1. Si-rich a-SiN:H with 13 at.% H (Si52N56H16 model), reaction Si-Si + H2 → Si-H + H-Si of one molecule with one Si-Si bond, at one 2.6 Å bond picked for a low transition state, with the attacked Si bonded to 2 N and 2 Si, and the leaving Si to 1 N and 3 Si at angles of 109°, 112° and 126° to the bond, with the molecule beside it, before it reacts: r²SCAN+rVV10 (remark: the glass is a bond-switching model) Si–Si distance between the attacked center and the leaving atom 2.60 Å, d(Si–H) between the attacked atom and the attacking atom from the molecule 3.52 Å, internuclear distance r between the attacking and transferred H atoms of the molecule 0.75 Å, distance of the transferred hydrogen atom from the leaving silicon atom 4.04 Å